Computed values

Formula & Case & Theory & Remark & Trap energy ET − EV for the +1/0 transition, with EV of 4H-SiC [eV] & Trap energy ET − EV for the 0/-1 transition, with EV of 4H-SiC [eV] \\
\hline
C on Si's site with added H near the interface of nitrided SiO2 on 4H-SiC(11-20) & interface 1, depth 2.3 Å on the 4H-SiC side & HISS & one site in one model; the passivant doesn't stay bonded at the defect; the same calculation in HSE06 missed its lab check & 1.89 & 2.93 \\